Simulation summary

α-cristobalite SiO2 cut along the (101) plane and hydroxylated to 4.9 Q³ Si–OH groups per nm², etch step (*O)3Si(OH) + HCOOH(g) → (*O)2Si(OCHO)(OH) + *OH (HCOOH breaking the Si-O back bond), simulation cell of 1.63 nm² | transition-state theory on HSE06-D3(BJ)//r2SCAN+rVV10 with a CCSD(T) cluster correction (remark: r2SCAN+rVV10 missed its lab check on barriers) | base-10 logarithm of the reaction rate in s⁻¹ per unoccupied site, starting from the gaseous reactant at 1 Torr and 250 °C: -9.2 | base-10 logarithm of the reaction rate in s⁻¹ per unoccupied site, starting from the gaseous reactant at 1 Torr and 600 °C: -5.3 | decadic logarithm of the barrier-crossing rate constant in s⁻¹ from the adsorbed state at 25 °C: -16.9 | decadic logarithm of the barrier-crossing rate constant in s⁻¹ from the adsorbed state at 250 °C: -4.5 | decadic logarithm of the barrier-crossing rate constant in s⁻¹ from the adsorbed state at 600 °C: 2.1
Si(100)-(2×1), with one F on each dimer atom, etch step (*O)(*Si)(*SiF)SiF + HF(g) → (*O)(*Si)SiF2 + *SiHF (HF breaking the Si-Si dimer bond; O inserted in one of its back bonds), 1.18 nm² cell | transition-state theory on r2SCAN+rVV10 (remark: this method missed its lab check on barriers) | base-10 logarithm of the reaction rate in s⁻¹ per unoccupied site, starting from the gaseous reactant at 1 Torr and 25 °C: -15.8 | base-10 logarithm of the reaction rate in s⁻¹ per unoccupied site, starting from the gaseous reactant at 1 Torr and 250 °C: -7.7 | base-10 logarithm of the reaction rate in s⁻¹ per unoccupied site, starting from the gaseous reactant at 1 Torr and 600 °C: -3.2 | decadic logarithm of the barrier-crossing rate constant in s⁻¹ from the adsorbed state at 25 °C: -13.1 | decadic logarithm of the barrier-crossing rate constant in s⁻¹ from the adsorbed state at 250 °C: -2.4 | decadic logarithm of the barrier-crossing rate constant in s⁻¹ from the adsorbed state at 600 °C: 3.3